(100) AuBiTe<sub>4</sub> surface (P2/m), thickness t = 11.7 Å; PET-MAD-S 1.6 (machine-learned potential); specific surface energy: 0.2 J/m2